| crystal | symmetry | case | functional | γ<sub>surf</sub> [J/m2] |
|---|---|---|---|---|
| NbRuO<sub>4</sub> | P-42<sub>1</sub>m | (100) face, d<sub>slab</sub> = 4.8 Å | PBEsol | 1.49 |